Simulation summary

At the CCSD(T)//ωB97X-D3(BJ) level, the gas-phase dissociative electron attachment e⁻ + Ta(NtBu)H3 → Ta(NtBu)H2⁻ + H (remark: not checked against measurements; a ground state's spin is unsure) shows a thermochemical threshold Eth(0 K) of 2.59 eV.
According to r2SCAN-D4//ωB97X-D3(BJ), the gas-phase dissociative ionization e⁻ + AlH2Cl → AlH2 + Cl⁺ + 2 e⁻ (remark: not checked against measurements) has a thermochemical threshold Eth(0 K) of 18.08 eV.
According to PBE0-D3(BJ)//ωB97X-D3(BJ), the gas-phase dissociative electron attachment e⁻ + PH(NHMe)2 → P(NHMe)2⁻ + H (remark: not checked against measurements) has a thermochemical threshold Eth(0 K) of 2.73 eV.
At the r2SCAN-D4//ωB97X-D3(BJ) level, the electron-induced dipolar dissociation of gaseous Zn(O₂CH)₂ into Zn(O₂CH)⁺ and O₂CH⁻ (remark: not checked against measurements) shows a thermochemical threshold Eth(0 K) of 9.41 eV.
According to ωB97M-V//ωB97X-D3(BJ), the gas-phase dissociative ionization e⁻ + TaCl(OMe) → TaCl + OCH3⁺ (rearranged) + 2 e⁻ (remark: not checked against measurements; a ground state's spin is unsure; spin-contaminated) has a thermochemical threshold Eth(0 K) of 12.53 eV.
At the r2SCAN-D4//ωB97X-D3(BJ) level, the gas-phase dissociative electron attachment e⁻ + HfCpF3 → HfF3⁻ + Cp (remark: not checked against measurements) shows a thermochemical threshold Eth(0 K) of 3.18 eV.
According to B2GP-PLYP-D3(BJ)//ωB97X-D3(BJ), e + OsS₃ → S + OsS₂+ + 2e (dissociative ionization, gas phase) (remark: not checked against measurements; spin-contaminated) has a thermochemical threshold Eth(0 K) of 13.74 eV.
At the B2GP-PLYP-D3(BJ)//ωB97X-D3(BJ) level, the gas-phase dissociative ionization e⁻ + TiCl3(OiPr) → TiCl2(OiPr) + Cl⁺ + 2 e⁻ (remark: not checked against measurements) shows a thermochemical threshold Eth(0 K) of 17.06 eV.
According to PBE0-D3(BJ)//ωB97X-D3(BJ), the gas-phase reaction e + CF₃CN → CN⁺ + CF₃ + 2e (parent molecule: trifluoroacetonitrile) has a thermochemical threshold Eth(0 K) of 18.76 eV.
According to r2SCAN-D4//ωB97X-D3(BJ), the gas-phase dissociative electron attachment e⁻ + 1-C4F8 → CF2CFCF2CF2⁻ + F (parent molecule: octafluoro-1-butene) (remark: not checked against measurements) has a thermochemical threshold Eth(0 K) of 3.45 eV.
At the r2SCAN-D4//ωB97X-D3(BJ) level, the gas-phase dissociative ionization e⁻ + BMe3(PH3) → BMe3 + PH3⁺ + 2 e⁻ (remark: not checked against measurements) shows a thermochemical threshold Eth(0 K) of 9.76 eV.
At the B2GP-PLYP-D3(BJ)//ωB97X-D3(BJ) level, the gas-phase ion-pair formation e⁻ + Ru(NMe2)3 → Ru(NMe2)2⁺ + NMe2⁻ + e⁻ (remark: not checked against measurements; spin-contaminated) shows a thermochemical threshold Eth(0 K) of 8.96 eV.
At the r2SCAN-D4//ωB97X-D3(BJ) level, the gas-phase dissociative ionization e⁻ + SiMe2(OMe) → SiMe(OMe)⁺ + CH3 + 2 e⁻ (remark: not checked against measurements) shows a thermochemical threshold Eth(0 K) of 9.95 eV.
At the B2GP-PLYP-D3(BJ)//ωB97X-D3(BJ) level, the gas-phase dissociative ionization e⁻ + BCl2(OPh) → BCl2 + OPh⁺ + 2 e⁻ (remark: not checked against measurements) shows a thermochemical threshold Eth(0 K) of 13.48 eV.
At the r2SCAN-D4//ωB97X-D3(BJ) level, e + NiCl₂(AsH₃) → Cl + NiCl(AsH₃)+ + 2e (dissociative ionization, gas phase) (remark: not checked against measurements; an electronic state is unsure) shows a thermochemical threshold Eth(0 K) of 11.29 eV.
According to CCSD(T)//ωB97X-D3(BJ), the gas-phase dissociative electron attachment e⁻ + AcOEt → CH3C(O)OCH2 + CH3⁻ (parent molecule: ethyl acetate) (remark: not checked against measurements; a structure keeps a stray imaginary mode) has a thermochemical threshold Eth(0 K) of 3.74 eV.
At the PBE0-D3(BJ)//ωB97X-D3(BJ) level, dissociative attachment (e + LaH → La⁻ + H, gas phase) (remark: not checked against measurements; an atom's spin-orbit lowering may be too small) shows a thermochemical threshold Eth(0 K) of 2.20 eV.
At the B2GP-PLYP-D3(BJ)//ωB97X-D3(BJ) level, gas-phase negative ion formation via e⁻ + FeF₂(CO)₂ → FeF(CO)₂⁻ + F (remark: not checked against measurements) shows a thermochemical threshold Eth(0 K) of 3.00 eV.
According to ωB97M-V//ωB97X-D3(BJ), the process e⁻ + WCl(NH₂) → WCl⁻ + NH₂ (DEA, gas phase) (remark: not checked against measurements; a ground state's spin is unsure) has a thermochemical threshold Eth(0 K) of 2.51 eV.
According to PBE0-D3(BJ)//ωB97X-D3(BJ), the gas-phase dissociative ionization e⁻ + MoCp2H → MoCp2 + H⁺ + 2 e⁻ (remark: not checked against measurements) has a thermochemical threshold Eth(0 K) of 16.22 eV.
According to ωB97M-V//ωB97X-D3(BJ), the gas-phase dissociative ionization e⁻ + ScHEt2 → ScEt2 + H⁺ + 2 e⁻ (remark: not checked against measurements) has a thermochemical threshold Eth(0 K) of 16.74 eV.
At the CCSD(T)//ωB97X-D3(BJ) level, the gas-phase dissociative electron attachment e⁻ + InH3(NMe3) → InH2(NMe3)⁻ + H (remark: not checked against measurements) shows a thermochemical threshold Eth(0 K) of 2.32 eV.
At the ωB97M-V//ωB97X-D3(BJ) level, the gas-phase dissociative ionization e⁻ + AlMe2(OMe) → AlMe(OMe) + CH3⁺ + 2 e⁻ (remark: not checked against measurements) shows a thermochemical threshold Eth(0 K) of 13.35 eV.
According to CCSD(T)//ωB97X-D3(BJ), the gas-phase ion-pair dissociation e⁻ + SiHCl₂Br → SiHCl₂⁺ + Br⁻ + e⁻ (remark: not checked against measurements) has a thermochemical threshold Eth(0 K) of 8.47 eV.
At the B2GP-PLYP-D3(BJ)//ωB97X-D3(BJ) level, the gas-phase dissociative ionization e⁻ + SiMe(NEt2) → Si(NEt2) + CH3⁺ + 2 e⁻ (remark: not checked against measurements) shows a thermochemical threshold Eth(0 K) of 12.76 eV.
At the B2GP-PLYP-D3(BJ)//ωB97X-D3(BJ) level, the appearance of F⁺ from gaseous IrF(NH₂) under electron impact (co-products: Ir(NH₂) + 2 e⁻) (remark: not checked against measurements; a ground state's spin is unsure; spin-contaminated) shows a thermochemical threshold Eth(0 K) of 21.99 eV.
At the B2GP-PLYP-D3(BJ)//ωB97X-D3(BJ) level, gas-phase negative ion formation via e⁻ + TiOF₂ → TiOF⁻ + F (remark: not checked against measurements; a ground state's spin is unsure) shows a thermochemical threshold Eth(0 K) of 5.10 eV.
According to PBE0-D3(BJ)//ωB97X-D3(BJ), the gas-phase dissociative electron attachment e⁻ + WMe5 → WMe4⁻ + CH3 (remark: not checked against measurements) has a thermochemical threshold Eth(0 K) of 1.71 eV.
At the r2SCAN-D4//ωB97X-D3(BJ) level, the gas-phase dissociative electron attachment e⁻ + SnHMe2 → SnMe2⁻ + H (remark: not checked against measurements) shows a thermochemical threshold Eth(0 K) of 1.16 eV.
According to r2SCAN-D4//ωB97X-D3(BJ), the gas-phase ion-pair formation e⁻ + RuMe(CO) → Ru(CO)⁺ + CH3⁻ + e⁻ (remark: not checked against measurements) has a thermochemical threshold Eth(0 K) of 10.19 eV.
At the B2GP-PLYP-D3(BJ)//ωB97X-D3(BJ) level, the gas-phase dissociative electron attachment e⁻ + GeMe2(vinyl) → GeMe(vinyl) + CH3⁻ (remark: not checked against measurements) shows a thermochemical threshold Eth(0 K) of 2.01 eV.
According to B2GP-PLYP-D3(BJ)//ωB97X-D3(BJ), free-electron attachment to vapor-phase AgCl(C₂H₄) releasing one chlorine atom and leaving Ag(C₂H₄)⁻ as a loosely bound adduct of its fragments (remark: not checked against measurements) has a thermochemical threshold Eth(0 K) of 3.00 eV.